When TaC (Fm-3m) is measured, the formation enthalpy is -143.6 kJ/mol (298 K). When rock-salt TaC (Fm-3m) is calculated with BEEF-vdW, the enthalpy of formation is -0.57 eV/atom. When Sc2O3 (Ia-3) is measured, the formation enthalpy is -455.6 kcal/mol (298 K). We ran PBE0 on cubic Sc2O3 and found that its enthalpy of formation is -3.75 eV/atom.